Simulation summary

Crystal; Symmetry; Case; Method; Calculated lowest direct bandgap [eV]
AlIn₃PAs₃; Pm; pressurized to 3 GPa; HSE06+D3(BJ); 1.283